{"formula": "interstitial H near the Al2O3/Ge(001) interface", "case": "5.8 Å into the amorphous Al2O3 from interface 2, the lower (001) face of Ge against Al2O3, bonded to 1 O at charge +1, bonded to 2 Al at charge -1", "xc": "r²SCAN", "remark": "one site in one model; one charge is only metastable; includes a wider rearrangement of the stack; its depth differs with its charge; the same calculation in HSE06 missed its lab check", "transition level above valence band of Ge (+1/-1) [eV]": 1.45}
{"formula": "interstitial H near the HfO2/Ge(001) interface", "case": "0.4 Å into the Ge from interface 2, the lower (001) face of Ge against HfO2, bonded to 1 O at charge +1, bonded to 1 O at charge -1", "xc": "r²SCAN", "remark": "one site in one model; one charge is only metastable; includes a wider rearrangement of the stack; its rebonding leaves an atom further out short of a bond; the H stays a proton, with its electrons on the stack's own atoms; its depth differs with its charge; the same calculation in HSE06 missed its lab check", "transition level above valence band of Ge (0/-1) [eV]": -0.81}
{"formula": "oxygen vacancy (V_O) in the vicinity of the GeO2/Ge(111) interface", "case": "1.4 Å from interface 1 in a-GeO2, coordinated by 2 Ge", "xc": "HISS", "remark": "one site in one model; one charge is only metastable; not converged with the cell's size; the same calculation in HSE06 missed its lab check", "transition level above valence band of Ge (+2/+1) [eV]": -0.06, "transition level above valence band of Ge (+1/0) [eV]": -1.43}